formula & space group & system & functional & remark & result \\
\hline
tetragonal Nb-Au compound Nb8Au & I4/mmm, #139 & (110) surface, t_film = 13.7 Å & HISS & - & density of states within about 0.2 eV of the Fermi level 0.778 states/eV per atom \\
Ni3Sb & I4/mmm & neutral Sb vacancy, 32-atom cell & DFT (PBEsol) & - & density of states within about 0.4 eV of the Fermi level 1.171 states/eV per atom \\
orthorhombic Pd-Sn compound Pd5Sn2 & Ibam, #72 & (110) surface, t_film = 11.5 Å & r2SCAN meta-GGA & - & surface energy 1.12 J/m2 \\
Pd4CoCu3O8 & R-3m & - & DFT (PBEsol) & doubtful & energy of mixing from PdCoO2 and PdCuO2 in the R-3m structure -2.633 meV/atom \\